When CuAuY2 [Pmc21] is calculated with PET-MAD-S 1.6 (machine-learned potential) (remark: without LO-TO splitting), the highest phonon wavenumber at q = 0 (without LO–TO splitting) is 167 cm^-1. We ran MACE-MPA-0 (machine-learned potential) on Pd6MnAl [P4/mmm] (remark: without LO-TO splitting) and found that its highest phonon wavenumber at q = 0 (without LO–TO splitting) is 211 cm^-1. We ran PET-OMAD-S+D3(BJ) (machine-learned potential) on GaB3NPAs2 [Cm] (remark: without LO-TO splitting) and found that its highest phonon wavenumber at q = 0 (without LO–TO splitting) is 857 cm^-1. When Pd6Sc2B [Fm-3m] is calculated with PET-MAD-S 1.6 (machine-learned potential) (remark: without LO-TO splitting), the highest phonon wavenumber at q = 0 (without LO–TO splitting) is 562 cm^-1. When HfBaSe3 [P63/mmc] is calculated with PET-OMat-S (machine-learned potential) (remark: without LO-TO splitting), the highest phonon wavenumber at q = 0 (without LO–TO splitting) is 225 cm^-1. We ran MACE-MPA-0 (machine-learned potential) on VAu3O4 [I-42m] (remark: without LO-TO splitting) and found that its highest phonon wavenumber at q = 0 (without LO–TO splitting) is 760 cm^-1. We ran HSE06+D3(BJ) on C5H4N2O2 [P21/m] (at 2 GPa) (remark: without LO-TO splitting) and found that its highest phonon wavenumber at q = 0 (without LO–TO splitting) is 3311 cm^-1. We ran MACE-MPA-0 (machine-learned potential) on InPdMg5 [P4/mmm] (remark: without LO-TO splitting) and found that its highest phonon wavenumber at q = 0 (without LO–TO splitting) is 247 cm^-1. We ran CHGNet 0.3.0 (machine-learned potential) on ZrNiLa2O6 [R-3] (remark: not the ground state; without LO-TO splitting) and found that its highest phonon wavenumber at q = 0 (without LO–TO splitting) is 676 cm^-1. We ran MACE-MPA-0 (machine-learned potential) on GaIn4B2P7 [Imm2] (remark: without LO-TO splitting) and found that its highest phonon wavenumber at q = 0 (without LO–TO splitting) is 546 cm^-1. When hexagonal close-packed nickel ((10-10) biaxial strain, ε = -3%) is calculated with MEAM (force field) (remark: without LO-TO splitting), the highest phonon wavenumber at q = 0 (without LO–TO splitting) is 349 cm^-1. When GaAl5Mn2 [Pbam] is calculated with PET-OMat-S (machine-learned potential) (remark: not the ground state; without LO-TO splitting), the highest phonon wavenumber at q = 0 (without LO–TO splitting) is 357 cm^-1. We ran GGA-PBEsol on CaSrS4 [P4/nbm] (remark: without LO-TO splitting) and found that its highest phonon wavenumber at q = 0 (without LO–TO splitting) is 478 cm^-1. We ran MACE-MPA-0 (machine-learned potential) on KLiHgAs [R3m] (remark: without LO-TO splitting) and found that its highest phonon wavenumber at q = 0 (without LO–TO splitting) is 300 cm^-1. When BiInAu2 [Pmmm] is calculated with GGA-PBEsol (remark: without LO-TO splitting), the highest phonon wavenumber at q = 0 (without LO–TO splitting) is 119 cm^-1. When C4H5BrClN3 [P-1] (at 1 GPa) is calculated with r2SCAN+D3(BJ) (remark: without LO-TO splitting), the highest phonon wavenumber at q = 0 (without LO–TO splitting) is 3524 cm^-1. We ran GGA-PBEsol on Cd2Mg4Se3Te3 [P3m1] (remark: without LO-TO splitting) and found that its highest phonon wavenumber at q = 0 (without LO–TO splitting) is 308 cm^-1. We ran rVV10 on C15Bi2O15W3 [P-1] (external pressure of 1 GPa) (remark: doubtful: the cell isn't fully relaxed; without LO-TO splitting) and found that its highest phonon wavenumber at q = 0 (without LO–TO splitting) is 2048 cm^-1. We ran GGA-PBEsol on OsSrF6 [R-3m] (remark: without LO-TO splitting) and found that its highest phonon wavenumber at q = 0 (without LO–TO splitting) is 634 cm^-1. When NbScSr2O6 [Fm-3m] is calculated with GGA-PBEsol (remark: without LO-TO splitting), the highest phonon wavenumber at q = 0 (without LO–TO splitting) is 853 cm^-1. When CsAsCl6 [R-3m] is calculated with GGA-PBEsol (remark: without LO-TO splitting), the highest phonon wavenumber at q = 0 (without LO–TO splitting) is 330 cm^-1. We ran optPBE-vdW on Ti3Te2Se [R32] (remark: without LO-TO splitting) and found that its highest phonon wavenumber at q = 0 (without LO–TO splitting) is 271 cm^-1. When Ga6AlNSb6 [Imm2] is calculated with PET-OMAD-S (machine-learned potential) (remark: without LO-TO splitting), the highest phonon wavenumber at q = 0 (without LO–TO splitting) is 527 cm^-1. When Sc5SeP4 [R-3m] is calculated with MACE-MPA-0 (machine-learned potential) (remark: without LO-TO splitting), the highest phonon wavenumber at q = 0 (without LO–TO splitting) is 339 cm^-1.